Cd2Sn2AsP3 (C2), at a temperature of 300 K by r²SCAN+rVV10 => ω at 50% κph accumulation (100 nm grains) 50 cm^-1, ω at 90% κph accumulation (100 nm grains) 115 cm^-1
NiAs-type ScTe (P63/mmc) by r²SCAN+rVV10 => relative change in cell parameter a (%) for a relative volume change of 1% 0.46, percentage lattice strain Δc/c at 1% volume dilatation 0.08